Computed values

HSEsol run on intermetallic MgIr4 (I4/m) finished: density of states within about 0.2 eV of the Fermi energy = 0.376 states/eV per atom
GGA-PBEsol run on intermetallic CaLa5Au6(100) slab (Immm), film 7.9 angstroms in thickness finished: density of states within about 0.2 eV of the Fermi energy = 0.853 states/eV per atom
vdW-DF2 run on V2RhPd2 (I4/mmm) finished: density of states within about 0.2 eV of the Fermi energy = 0.776 states/eV per atom
GGA-PBEsol run on BaInO6Te (P312) finished: density of states within about 0.2 eV of the Fermi energy = 1.063 states/eV per atom, G_VRH = 30.56 GPa, modulus of elasticity (Hill average) = 81.07 GPa, C11 = 153.1 GPa, C12 = 86.12 GPa, C13 = 49.29 GPa
HSE12s run on intermetallic AuCu4 (I4/mmm) finished: density of states within about 0.2 eV of the Fermi energy = 0.222 states/eV per atom
r²SCAN+SOC run on intermetallic Mg3Ga(111) slab (Pm-3m), film 7.5 angstroms in thickness finished: density of states within about 0.2 eV of the Fermi energy = 0.346 states/eV per atom
HSE run on intermetallic NiCu5(010) slab (Amm2), film 3.8 angstroms in thickness finished: density of states within about 0.2 eV of the Fermi energy = 0.242 states/eV per atom, spin polarization P close to the Fermi level = 0.49 %, largest on-site spin moment = 1.020 μ_B
GGA-PBEsol run on ordered Ta0.5Nb0.5N(11-20) slab (P-6m2), film 7.3 angstroms in thickness finished: density of states within about 0.2 eV of the Fermi energy = 0.530 states/eV per atom
r²SCAN+SOC run on intermetallic ScAgZn2(110) slab (Fm-3m), film 13.5 angstroms in thickness finished: density of states within about 0.2 eV of the Fermi energy = 0.365 states/eV per atom
r²SCAN run on intermetallic Pt4Ni5(100) slab (I4/mmm), film 15.6 angstroms in thickness finished: density of states within about 0.2 eV of the Fermi energy = 0.964 states/eV per atom, spin polarization P close to the Fermi level = -60.88 %, largest on-site spin moment = 1.033 μ_B
HSE run on intermetallic Sc5RuPd4(110) slab (P4/mmm), film 4.6 angstroms in thickness finished: density of states within about 0.2 eV of the Fermi energy = 0.522 states/eV per atom
r²SCAN run on intermetallic MgNbPt2(110) slab (P4/mmm), film 8.1 angstroms in thickness finished: density of states within about 0.2 eV of the Fermi energy = 0.708 states/eV per atom
r²SCAN run on intermetallic La3Pt2NiIn3(10-10) slab (P-62m), film 13.1 angstroms in thickness finished: density of states within about 0.2 eV of the Fermi energy = 0.780 states/eV per atom
r²SCAN run on yttrium gallium antimonide Y6GaSb2 (P-62m) finished: density of states within about 0.2 eV of the Fermi energy = 1.395 states/eV per atom
LDA+U run on CmO2(311) slab (Fm-3m), film 9.7 angstroms in thickness (remark: doubtful) finished: density of states within about 0.2 eV of the Fermi energy = 0.555 states/eV per atom, spin polarization P close to the Fermi level = 100 %
GGA-PBEsol run on intermetallic V4MoMn5(110) slab (P4/mmm), film 4.0 angstroms in thickness (remark: doubtful) finished: density of states within about 0.2 eV of the Fermi energy = 1.198 states/eV per atom
vdW-DF-C09 run on CNb2Se2 (P-3m1), 2D slab, 2-layer finished: density of states within about 0.2 eV of the Fermi energy = 0.195 states/eV per atom
HSE run on intermetallic NbV5W4(110) slab (P4/mmm), film 4.3 angstroms in thickness finished: density of states within about 0.2 eV of the Fermi energy = 1.025 states/eV per atom
HISS run on ordered Hf0.5Ti1.5CN(110) slab (P4mm), film 6.5 angstroms in thickness finished: density of states within about 0.2 eV of the Fermi energy = 0.212 states/eV per atom
r²SCAN run on Mg4IrCu (P4/mmm), (110) surface, 9.1 Å film finished: density of states within about 0.2 eV of the Fermi energy = 0.446 states/eV per atom
HSE run on TiNbWAl (F-43m), (110) surface, 4.5 Å film finished: density of states within about 0.2 eV of the Fermi energy = 0.600 states/eV per atom
rMS-RPBEl run on strontium nickel copper phosphide Sr2NiCuP2 (P-6m2) finished: density of states within about 0.2 eV of the Fermi energy = 0.353 states/eV per atom
LDA run on Zr2Co2Sn (P4/mbm), (100) surface, 7.1 Å film finished: density of states within about 0.2 eV of the Fermi energy = 0.934 states/eV per atom
LDA run on IrCu3 (P4/nmm), (100) surface, 8.0 Å film finished: density of states within about 0.2 eV of the Fermi energy = 0.594 states/eV per atom